First-principles data

TeO2 in Ia-3 by r2SCAN+rVV10 → formation enthalpy -1.1 eV per atom; vs measured: TeO2 (P41212): formation enthalpy = -77.69 kcal/mol (298 K)
Ba3SrZr4O11Te in P4/nmm, tetragonal by DFT-r2SCAN → formation enthalpy -3.4 eV per atom
GdIn31O48 in R-3 by r2SCANh → formation enthalpy -1.9 eV per atom
Hf5N6 in P-3m1, trigonal by DFT-r2SCAN → formation enthalpy -1.8 eV per atom